[GGA-PBEsol] monoclinic ZnPbHg6Se8 (space group Pm): energy of formation = -0.2 eV per atom
[SevenNet-l3i5 (machine-learned potential)] tetragonal ErIrSi3 (space group I4mm), -1.6% uniaxial strain along [001]: energy relative to the unstrained cell = 1.060 meV/atom, uniaxial stress, positive in tension = -1.245 GPa
[PET-OMat-S (machine-learned potential)] orthorhombic Hf3CoO (space group Cmcm): lowest optical phonon at the zone centre (negative if imaginary) = 61.89 cm⁻¹
[HSE06 hybrid DFT] tetragonal PbCdTeSe (space group P4/mmm): density of states within about 0.2 eV of the Fermi level = 0.103 states/eV per atom